Simulation summary

monoclinic Sc4Se3S2 (C2/m, no. 12) / r2SCAN meta-GGA / net magnetic moment μ: 0.00 μB/atom
LiTh2S3 (P-3m1) / r2SCAN meta-GGA / net magnetic moment μ: 0.00 μB/atom